Simulation summary

transition-state theory on optB88-vdW//r²SCAN+rVV10 (no better than guessing on published processes) gives the initial uptake of tricarbonyl(2,3-dimethylbutadiene)ruthenium with no inhibitor on bare ruthenium (0001) vs. F-terminated amorphous Al2O3 (7.2 F per nm²) (under 10 Pa of precursor) (remark: r2SCAN+rVV10 missed its lab check on sticking probabilities; first steps on ideal surfaces, not a film's selectivity; one patch of a glass that a learned potential made; the limits are for a further step that takes 1 s or no time; the slab has a lower form; this approach missed its lab check on selectivity; uptake on Ru(0001) may be too high) a log10(r_Ru(0001) / r_F-Al2O3), lower limit, at 150 °C of 0.0 and an upper bound on log10 of the ratio of the uptake rate on Ru(0001) to that on fluorinated Al2O3 at 150 °C of 7.6.